formula	space group	functional	remark	result
SrTa2V2O11	Cm	r2SCAN + SOC	-	valence spin splitting 0.00 meV; conduction spin splitting 3 meV; conduction spin splitting coefficient α 0.11 eV Å
Sn2TaNbS4	P-6m2	r²SCAN	metallic, and in good metals electrons carry most of the heat	bulk over shear modulus 2.36; longitudinal sound speed 4.40 km/s; transverse sound speed 2.29 km/s; mean sound speed 2.56 km/s; Debye temperature 276 K; minimum lattice thermal conductivity 0.66 W/(m K)